First-principles data

crystal & symmetry & case & functional & result & experiment \\
\hline
tetragonal Be$_{2}$SeS & P$\bar{4}$m2 & - & HSE06 & calculated E$_{g}$^dir 3.676 eV & - \\
CdI2-type SiS$_{2}$ & - & - & LDA & calculated E$_{g}$^dir 1.829 eV & - \\
trirutile ZnTa$_{2}$O$_{6}$ & - & - & HSE06 & calculated E$_{g}$^dir 4.429 eV; optical transition energy (median) 8.647 eV & ZnTa2O6 (Pbcn): band gap = 4.36 eV \\
orthorhombic In$_{4}$AlP$_{2}$Sb$_{3}$ & Imm2 & - & B1WC & calculated E$_{g}$^dir 0.630 eV & - \\
monoclinic C$_{8}$H$_{10}$ & P2$_{1}$/c & pressurized to 1 GPa & SCC-DFTB+LJ (tight binding) & calculated E$_{g}$^dir 5.028 eV & - \\
monoclinic C$_{38}$H$_{22}$ & P2$_{1}$/c & - & GW (G₀W₀@PBEsol) & calculated E$_{g}$^dir 2.709 eV & - \\
MgY2Se4 & I-4 & on the lattice of MgIn2Se4 & HSE06 & calculated E$_{g}$^dir 3.434 eV; C11 39.07 GPa; C12 38.42 GPa; C13 36.83 GPa; C33 34.86 GPa; C44 10.98 GPa & - \\
HgZn6S7 & R3m & - & HSE06 & calculated E$_{g}$^dir 2.007 eV; optical transition energy (median) 7.222 eV & - \\
orthorhombic Rb$_{2}$Ag$_{2}$HfS$_{4}$ (rubidium silver hafnium sulfide) & C222 & - & evGW0@PBEsol & calculated E$_{g}$^dir 3.619 eV & - \\
monoclinic C$_{3}$H$_{5}$AuClN & P2$_{1}$/m & pressurized to 2 GPa & HSE06+D3(BJ) & calculated E$_{g}$^dir 4.466 eV & - \\
La2CdZnAs2O2 & P-4m2 & - & sX-LDA & calculated E$_{g}$^dir 1.500 eV & - \\
Au5LaS4 & P-1 & - & vdW-DF & calculated E$_{g}$^dir 1.319 eV & - \\